First-principles data

Within DD-PBE0 on HSE06 geometries, hafnium-site tin neighboring an interstitial lithium atom (Sn_Hf–Li_i) in baddeleyite-type HfO2 (charge 0, spin 1/2, about C1 symmetry, nucleus: O with 2 Hf at 2.03 to 2.12 Å, 1 Sn at 2.18 Å and 1 Li at 2.21 Å, 2.18 Å from the atom with the most spin) (remark: this charge is never the stable one) is found to have a ¹⁷O Fermi contact term of -89.9 MHz, a ¹⁷O anisotropic HFCC A_aniso (A∥ = A_iso + 2A_aniso) of -11.6 MHz, a ¹⁷O quadrupolar coupling constant C_Q of -2.41 MHz and an atomic spin population (Voronoi partitioning) of 0.079 electrons.